| compound | space group | theory | result |
|---|---|---|---|
| intermetallic Pd<sub>4</sub>In<sub>3</sub>Ga | R3 | r²SCAN | average QTAIM atomic volume of Pd 18.4 Å^3; average QTAIM atomic volume of In 16.5 Å^3; average QTAIM atomic volume of Ga 14.0 Å^3 |
| intermetallic AuZn<sub>4</sub> | I4/m | r²SCAN | average QTAIM atomic volume of Au 20.9 Å^3; average QTAIM atomic volume of Zn 13.1 Å^3 |
| La3AcRu | C2/m | r²SCAN | average QTAIM atomic volume of La 35.1 Å^3; average QTAIM atomic volume of Ac 42.8 Å^3; average QTAIM atomic volume of Ru 31.5 Å^3 |
| silver lead ruthenium bromide Ag<sub>2</sub>PbRuBr<sub>8</sub> | P2/m | r²SCAN+rVV10 | average QTAIM atomic volume of Ag 19.7 Å^3; average QTAIM atomic volume of Pb 24.5 Å^3; average QTAIM atomic volume of Ru 14.3 Å^3; average QTAIM atomic volume of Br 32.3 Å^3 |